First-principles data

* Ra2P7I (space group P21/m): r²SCAN+rVV10 calculated least direct gap with spin-orbit coupling 2.16 eV
* Ba2YScTe5 (space group Cmc21): r²SCAN+rVV10 calculated least direct gap with spin-orbit coupling 1.29 eV